{"formula": "Pt2NiAl3", "sg": "P-4m2", "case": "Pd atom occupying a Pt lattice site, site fraction 1/8", "xc": "HSE12s", "density of states N(E) averaged over approximately EF ± 0.4 eV [states/eV per atom]": 0.366}
{"formula": "Al2GaPAs2", "sg": "Imm2", "case": "(0 1 0) face, slab thickness = 5.9 Å", "xc": "DFT-r2SCAN", "mean nearest-neighbour (NN) spacing [Å]": 2.394, "z_max − z_min of the slab's atomic positions [Å]": 4.421, "shortest interatomic distance [Å]": 2.368}